| crystal | space group | case | method | mean atomic volume [Å³ per atom] |
|---|---|---|---|---|
| ZrVSi2 | No. 11 | - | PET-MAD-S 1.6 (machine-learned potential) | 15.3 |
| ordered In0.6Ga0.4P | No. 119 | - | GFN1-xTB (tight binding) | 24.6 |
| ordered Sc0.5Ga0.5N | No. 166 | - | revPBE | 10.9 |
| Hg3S2Te | No. 5 | P1-type order, 27% pairs of dissimilar atoms | PBE+D3(BJ) | 26.3 |
| PbGePBr | No. 31 | +2% equibiaxial strain in (010) | LDA | 24.5 |
| ordered Sn0.5Si0.5O2 | No. 65 | -3% equibiaxial strain in (100) | rigid-ion Morse (force field) | 9.7 |
| ZnMg2N2 | P-3m1 | - | PBE | 11.6 |
| RuCu3 | No. 12 | - | PBEsol | 12.0 |
| ordered Cd0.25Zn0.75O | No. 8 | - | PBE | 13.5 |
| HfSi2CGe2 | P3m1 | - | PET-OMat-S (machine-learned potential) | 16.6 |
| ordered W0.5Mo0.5Te2 | No. 8 | under 3 GPa | PBE+D3(BJ) | 23.1 |
| PtAgCuAl | No. 47 | +2% equibiaxial strain in (001) | PET-MAD-S 1.6 (machine-learned potential) | 14.7 |
| Sr3ZrSn2O9 | No. 65 | +2% equibiaxial strain in (010) | PBEsol | 14.0 |
| MnPd4 | No. 139 | - | PET-OMat-S (machine-learned potential) | 15.1 |
| ZnNi3O4 | R-3m | -1% biaxial strain in the (0001) plane | PBEsol | 8.9 |
| Ca3Ag3AsP2 | No. 190 | - | PBEsol | 19.6 |